Calculated properties

crystal & symmetry & case & theory & remark & result \\
\hline
TlAsTeO6 & Imma & - & r2SCAN meta-GGA & - & bulk modulus B 147 GPa \\
NiV$_{2}$O$_{4}$ & #74 & - & r2SCAN meta-GGA & - & net magnetic moment μ 0.00 μ_B/atom \\
MgBe$_{12}$C$_{5}$N$_{2}$ & #119 & - & an optimally tuned hybrid & - & calculated band gap E$_{g}$ 2.71 eV \\
ordered BeTe$_{0.75}$Se$_{0.25}$ & #121 & Sb substituting for Te (Sb$_{Te}$) & the study of a defect (r2SCAN, along one configuration coordinate) & - & width of the acceptor-related luminescence band at room temperature 0.33 eV; defect Huang-Rhys factor S 5.6 \\
Co$_{5}$O$_{8}$ & #164 & - & r2SCAN+U+rVV10 & - & shear modulus μ 59 GPa; modulus of elasticity 153 GPa \\
Na$_{4}$W$_{11}$Si$_{18}$ & #139 & (001) slab & r2SCAN+rVV10 & - & surface energy γ 0.32 J/m^2 \\
CsRu$_{2}$P$_{2}$ & #139 & - & r2SCAN meta-GGA & - & net magnetic moment μ 0.00 μ_B/atom \\
Na$_{3}$Si$_{2}$B$_{6}$ & #164 & - & r2SCAN+rVV10 & - & net magnetic moment μ 0.00 μ_B/atom \\
Be$_{4}$ThN$_{4}$ & #97 & - & r2SCAN meta-GGA & - & calculated band gap E$_{g}$ 1.73 eV \\
CuV$_{2}$O$_{6}$ (copper metavanadate) & #55 & (010) slab & r2SCAN meta-GGA & - & surface energy γ 0.35 J/m^2 \\
Ta$_{3}$BC$_{2}$ & #63 & - & revTPSS & - & net magnetic moment μ 0.00 μ_B/atom \\
NaLi$_{5}$Co$_{8}$Al$_{10}$ & #99 & - & r2SCAN meta-GGA & - & bulk modulus B 33 GPa \\
GeTa$_{16}$Mo$_{8}$Se$_{47}$ & #8 & - & r2SCAN meta-GGA & the magnetic order is undecided & net magnetic moment μ 0.03 μ_B/atom \\
PbIn$_{2}$O$_{4}$ & #227 & - & r2SCAN meta-GGA & - & net magnetic moment μ 0.00 μ_B/atom \\
LiCa2IBr2ClF & P1 & - & r2SCAN+rVV10 & - & volume per atom 27.9 Å^3/atom \\
Ba$_{2}$O & #72 & - & r2SCAN meta-GGA & the magnetic order is undecided & highest magnetic moment on any atom 0.01 μB; magnetization 0.02 T; Fermi-level spin polarization magnitude 19 % \\